DFT results

Crystal  Space group  System  Theory  Calculated band gap [eV]
PbSiC2  P-4m2  at the lattice parameters of SnSiC2  PBE+D3  1.20